Ag2AuAsS4 (I-4, #82), electrons in the conduction band
functional: HSE06+SOC
highest power factor over relaxation time (300 K): 1.4 ×10¹⁰ W/(m K² s)
highest power factor over relaxation time (600 K): 3.9 ×10¹⁰ W/(m K² s)
highest power factor over relaxation time (900 K): 10 ×10¹⁰ W/(m K² s)

BaHI (P4/nmm, #129), hole transport
functional: HSE06+SOC
highest power factor over relaxation time (300 K): 5.6 ×10¹⁰ W/(m K² s)
highest power factor over relaxation time (600 K): 16 ×10¹⁰ W/(m K² s)
highest power factor over relaxation time (900 K): 27 ×10¹⁰ W/(m K² s)

TiCoRuAl intermetallic (F-43m, #216), hole transport
functional: r2SCAN+SOC
remark: The undoped crystal's own electrons and holes change the coefficient by 10 μV/K or more up to 10¹⁹ per cm³ at 300 K, up to 10²⁰ at 600 K and up to 10²⁰ at 900 K, and the second set's often at heavier doping and lower temperature too. Those values hang on the gap, and on giving electrons and holes the same relaxation time. HSE06 gives these bands a gap of 0.80 eV
highest power factor over relaxation time (with a coefficient of at least 100 microvolt per K, 900 K): 48 ×10¹⁰ W/(m K² s)

Be2Si2As3P (C2, #5), electrons in the conduction band
functional: HSE06+SOC
highest power factor over relaxation time (with a coefficient of at least 100 microvolt per K, 300 K): 7.6 ×10¹⁰ W/(m K² s)
highest power factor over relaxation time (with a coefficient of at least 100 microvolt per K, 600 K): 28 ×10¹⁰ W/(m K² s)

Ag2HgSnS4 (I-42m), electrons
functional: r2SCAN+SOC
remark: The undoped crystal's own electrons and holes change the coefficient by 10 μV/K or more up to 10¹⁸ per cm³ at 600 K and up to 10¹⁹ at 900 K, and the second set's often at heavier doping and lower temperature too. Those values hang on the gap, and on giving electrons and holes the same relaxation time. r2SCAN usually makes a gap too narrow. HSE06 gives these bands a gap of 0.96 eV
highest power factor over relaxation time (with a coefficient of at least 100 microvolt per K, 900 K): 5.7 ×10¹⁰ W/(m K² s)

3C-AlN, electrons in the conduction band
functional: HSE06+SOC
highest power factor over relaxation time (300 K): 7.8 ×10¹⁰ W/(m K² s)
highest power factor over relaxation time (600 K): 22 ×10¹⁰ W/(m K² s)
highest power factor over relaxation time (900 K): 39 ×10¹⁰ W/(m K² s)

HfSe3 (hafnium selenide) (P2_1/m, #11), electrons in the conduction band
functional: HSE06+SOC
highest power factor over relaxation time (300 K): 25 ×10¹⁰ W/(m K² s)
highest power factor over relaxation time (600 K): 62 ×10¹⁰ W/(m K² s)
highest power factor over relaxation time (900 K): 120 ×10¹⁰ W/(m K² s)

mullite-type Bi2Al4O9, hole transport
functional: r2SCAN+SOC
highest power factor over relaxation time (300 K): 12 ×10¹⁰ W/(m K² s)
highest power factor over relaxation time (600 K): 25 ×10¹⁰ W/(m K² s)
highest power factor over relaxation time (900 K): 28 ×10¹⁰ W/(m K² s)